Task: estimate the B2GP-PLYP-D3(BJ)//ωB97X-D3(BJ) result for the gas-phase dissociative electron attachment e⁻ + Sn(NMe2) → Sn⁻ + NMe2 (remark: not checked against measurements).
Answer: thermochemical onset at 0 K 1.49 eV

Task: estimate the PBE0-D3(BJ)//ωB97X-D3(BJ) result for the gas-phase dissociative ionization e⁻ + Si(CF3)Cl → Si(CF3)⁺ (rearranged) + Cl + 2 e⁻ (remark: not checked against measurements).
Answer: thermochemical onset at 0 K 11.22 eV

Task: estimate the B2GP-PLYP-D3(BJ)//ωB97X-D3(BJ) result for the gas-phase dissociative ionization e⁻ + BH2(OMe) → BH2⁺ + OCH3 + 2 e⁻ (remark: not checked against measurements).
Answer: thermochemical onset at 0 K 14.16 eV

Task: estimate the r2SCAN-D4//ωB97X-D3(BJ) result for the gas-phase dissociative ionization e⁻ + PCl2(OiPr) → PCl2 + OiPr⁺ (rearranged) + 2 e⁻ (remark: not checked against measurements).
Answer: thermochemical onset at 0 K 9.24 eV

Task: estimate the CCSD(T)//ωB97X-D3(BJ) result for PtS(g) + e⁻ → Pt⁻(g) + S(g) (remark: not checked against measurements; includes a large, rough spin-orbit shift).
Answer: thermochemical onset at 0 K 1.87 eV

Q: What does ωB97M-V//ωB97X-D3(BJ) give for the gas-phase dissociative ionization e⁻ + AsPhCl2 → AsPhCl⁺ + Cl + 2 e⁻ (remark: not checked against measurements)?
A: The thermochemical onset at 0 K is 10.74 eV.

Task: estimate the PBE0-D3(BJ)//ωB97X-D3(BJ) result for the gas-phase ion-pair formation e⁻ + n-C4H10 → C2H5⁺ + C2H5⁻ + e⁻ (parent molecule: butane) (remark: not checked against measurements).
Answer: thermochemical onset at 0 K 12.11 eV

Task: estimate the r2SCAN-D4//ωB97X-D3(BJ) result for the gas-phase dissociative ionization e⁻ + TaCl4(NC4H8) → TaCl4 + NC4H8⁺ (rearranged) + 2 e⁻ (ligand: pyrrolidino) (remark: not checked against measurements).
Answer: thermochemical onset at 0 K 8.63 eV

Task: estimate the r2SCAN-D4//ωB97X-D3(BJ) result for the polar dissociation of an isolated Co(CO)2(NO) molecule to Co(CO)2⁺ and NO⁻ by electron impact (remark: not checked against measurements).
Answer: thermochemical onset at 0 K 9.48 eV

Q: What does CCSD(T)//ωB97X-D3(BJ) give for gas-phase AsH2⁺ production via e⁻ + AsH2(SiH3) → AsH2⁺ + SiH3 + 2e⁻ (remark: not checked against measurements)?
A: The thermochemical onset at 0 K is 12.06 eV.

Q: What does B2GP-PLYP-D3(BJ)//ωB97X-D3(BJ) give for the gas-phase ion-pair formation e⁻ + BClI → BI⁺ + Cl⁻ + e⁻ (remark: not checked against measurements)?
A: The thermochemical onset at 0 K is 9.32 eV.

Q: What does r2SCAN-D4//ωB97X-D3(BJ) give for the gas-phase dissociative ionization e⁻ + Mo(C2H4)(CO) → Mo(CO)⁺ + C2H4 + 2 e⁻ (remark: not checked against measurements; a ground state's spin is unsure)?
A: The thermochemical onset at 0 K is 8.34 eV.

Task: estimate the PBE0-D3(BJ)//ωB97X-D3(BJ) result for the polar dissociation of an isolated Ir(OAc)2 molecule to Ir(OAc)⁺ and OAc⁻ by electron impact (remark: not checked against measurements).
Answer: thermochemical onset at 0 K 9.52 eV

Q: What does r2SCAN-D4//ωB97X-D3(BJ) give for the polar dissociation of an isolated GeO(OH)2 molecule to GeO(OH)⁺ and OH⁻ by electron impact (remark: not checked against measurements)?
A: The thermochemical onset at 0 K is 11.55 eV.

Q: What does PBE0-D3(BJ)//ωB97X-D3(BJ) give for the dipolar dissociation (DD) channel e⁻ + SiOBr → Br⁻ + [SiO]⁺ + e⁻ (gas phase) (remark: not checked against measurements)?
A: The thermochemical onset at 0 K is 9.60 eV.

Task: estimate the PBE0-D3(BJ)//ωB97X-D3(BJ) result for the gas-phase dissociative ionization e⁻ + SnF4(NHMe2) → SnF3(NHMe2) + F⁺ + 2 e⁻ (remark: not checked against measurements).
Answer: thermochemical onset at 0 K 22.06 eV

Q: What does r2SCAN-D4//ωB97X-D3(BJ) give for the gas-phase dissociative electron attachment e⁻ + SnH(OMe)3 → Sn(OMe)3 + H⁻ (remark: not checked against measurements)?
A: The thermochemical onset at 0 K is 2.06 eV.

Q: What does CCSD(T)//ωB97X-D3(BJ) give for the gas-phase dissociative ionization e⁻ + IrMeCl2 → IrMeCl + Cl⁺ + 2 e⁻ (remark: not checked against measurements; a ground state's spin is unsure)?
A: The thermochemical onset at 0 K is 16.53 eV.

Q: What does r2SCAN-D4//ωB97X-D3(BJ) give for the InF2 + Cl⁺ + 2e⁻ channel in the electron ionization of gas-phase InF2Cl (remark: not checked against measurements)?
A: The thermochemical onset at 0 K is 16.55 eV.

Q: What does CCSD(T)//ωB97X-D3(BJ) give for the dissociation of an isolated PtBr(CO) molecule into Pt(CO) and Br⁻ upon capture of a free electron (remark: not checked against measurements; includes a large, rough spin-orbit shift)?
A: The thermochemical onset at 0 K is -0.78 eV.

Q: What does ωB97M-V//ωB97X-D3(BJ) give for the gas-phase ion-pair formation e⁻ + AlMe2(NMe3) → AlMe2⁻ + NMe3⁺ + e⁻ (remark: not checked against measurements)?
A: The thermochemical onset at 0 K is 7.76 eV.

Task: estimate the r2SCAN-D4//ωB97X-D3(BJ) result for ReCl(g) + e⁻ → Re(g) + Cl⁻(g) (remark: not checked against measurements; includes a large, rough spin-orbit shift; a ground state's spin is unsure).
Answer: thermochemical onset at 0 K 0.07 eV

Task: estimate the PBE0-D3(BJ)//ωB97X-D3(BJ) result for the dissociation of an isolated CdBr2 molecule into CdBr and Br⁻ upon capture of a free electron (remark: not checked against measurements).
Answer: thermochemical onset at 0 K 0.13 eV

Task: estimate the PBE0-D3(BJ)//ωB97X-D3(BJ) result for the gas-phase DEA channel CoI(CO)2 + e⁻ → CoI(CO)⁻ + CO (remark: not checked against measurements).
Answer: thermochemical onset at 0 K -0.70 eV

Q: What does r2SCAN-D4//ωB97X-D3(BJ) give for the dipolar dissociation (DD) channel e⁻ + POBr2 → Br⁻ + [POBr]⁺ + e⁻ (gas phase) (remark: not checked against measurements)?
A: The thermochemical onset at 0 K is 8.55 eV.

Q: What does ωB97M-V//ωB97X-D3(BJ) give for the gas-phase dissociative electron attachment e⁻ + GaMe2(nBu) → GaMe2 + nBu⁻ (remark: not checked against measurements)?
A: The thermochemical onset at 0 K is 3.10 eV.

Task: estimate the PBE0-D3(BJ)//ωB97X-D3(BJ) result for the dissociation of an isolated AlCl3(AsH3) molecule into AlCl2(AsH3) and Cl⁻ upon capture of a free electron (remark: not checked against measurements).
Answer: thermochemical onset at 0 K 1.51 eV

Q: What does CCSD(T)//ωB97X-D3(BJ) give for gas-phase AlH3⁺ production via e⁻ + AlH3(PH3) → AlH3⁺ + PH3 + 2e⁻ (remark: not checked against measurements)?
A: The thermochemical onset at 0 K is 11.01 eV.

Q: What does ωB97M-V//ωB97X-D3(BJ) give for the gas-phase dissociative ionization e⁻ + Si2Me6 → SiMe2(SiMe3) + CH3⁺ + 2 e⁻ (remark: not checked against measurements)?
A: The thermochemical onset at 0 K is 13.55 eV.

Task: estimate the ωB97M-V//ωB97X-D3(BJ) result for the gas-phase DI channel e⁻ + SF5Cl → 2e⁻ + SF4Cl⁺ + F (remark: not checked against measurements).
Answer: thermochemical onset at 0 K 13.21 eV

Task: estimate the B2GP-PLYP-D3(BJ)//ωB97X-D3(BJ) result for the gas-phase ion-pair formation e⁻ + ZnH(CF3) → ZnH⁺ + CF3⁻ + e⁻ (remark: not checked against measurements).
Answer: thermochemical onset at 0 K 9.31 eV

Task: estimate the CCSD(T)//ωB97X-D3(BJ) result for the dissociative attachment of a free electron to CrS2 (gas phase, products CrS⁻ and S) (remark: not checked against measurements; some of this molecule's thresholds have a large triples correction).
Answer: thermochemical onset at 0 K 1.66 eV